First-principles data

Calculations on 2H-aluminium nitride ((0001) biaxial strain, ε∥ = +1%, ε⊥ = 0) with PBE+D4 yield a computed band gap of 4.0 eV. In the lab, unstrained AlN (P63mc) shows a band gap of 6.28 eV.